Simulation summary

- silver zinc gallium sulfide (AgZn₃GaS₅) (P1, no. 1), substitutional Li impurity at the Zn site (Li(Zn)), site 1a at 0.01 0.79 0.41: r2SCAN with HSE06 band edges (remark: further charges may be stable) number of unpaired electrons per defect of charge 0 1, number of unpaired electrons per defect of charge -1 0.00
- La₆P₃SeS₂ (C2/m, no. 12), (11-2) slab, terminated by La₆P₃SeS₂ over La₆P₃SeS₂: r2SCAN+rVV10 tensile surface stress τ averaged over in-plane directions 1.1 N/m
- Si2N2O (Cmc21), P on Si's site next to interstitial H: hybrid DFT (HSE06) (remark: some electrons of P_Si–H_i(-4) may be the host's own; P_Si–H_i(-4) may not be converged; the host may rearrange around P_Si–H_i(-4)) total magnetisation (charge state -4) 0 μB
- copper magnesium aluminum selenide (CuMg₂AlSe₄) (I-42m, no. 121), Mg-on-Al antisite (Mg(Al)), in the growth that favours it most: r2SCAN with HSE06 band edges (remark: further charges may be stable) formation energy for EF in the middle of the band gap 0.21 eV
- LaSb5O12 (R-3m), O vacancy, site 18h at 0.13 0.87 0.72, in the growth that favours it most: r2SCAN with HSE06 band edges (remark: further charges may be stable) formation energy for EF in the middle of the band gap 1.41 eV
- intermetallic LaAgIn₂ (Cmcm, no. 63), (001) slab, terminated by a half layer of In over LaAg: DFT (r2SCAN) WF 3.69 eV
- lanthanum bismuth oxide (LaBiO₄) (C2/c, no. 15), (010) slab, terminated by 2 O over La, from the bulk band edges: hybrid DFT (HSE06) ionization energy 8.20 eV
- BaRh₂Ge₄S₆ (Pbca, no. 61), missing S atom (v(S)), site 8c at 0.0 0.55 0.0: r2SCAN with HSE06 band edges number of unpaired electrons per defect of charge +2 0.00, number of unpaired electrons per defect of charge +1 1, number of unpaired electrons per defect of charge 0 0.00, number of unpaired electrons per defect of charge -2 0.00
- SrRu2P2 (I4/mmm), dilute Mg solute: DFT (r2SCAN) (remark: it replaces Sr) ΔH_sol at saturation 0.92 eV, solute relaxation volume -4.9 Å³ per solute atom
- C₉H₁₁ClCuN₆ (Pmn2₁, no. 31), (100) slab, terminated by H over H, CN, 2 C, 2 H, N and CuC₃N₂H₃Cl, from the bulk band edges: r2SCAN+rVV10 ionization energy 2.59 eV
- copper manganese telluride (CuMnTe₄) (P2/m, no. 10), (001) slab, terminated by a half layer of Te over Cu: r2SCAN+rVV10 WF 5.03 eV
- tungsten cobalt boride (W₂CoB₂) (Immm, no. 71): DFT (r2SCAN) nearest-neighbour B–B distance 1.88 angstrom, closest Co–B contact distance 2.07 angstrom, closest W–B contact distance 2.33 angstrom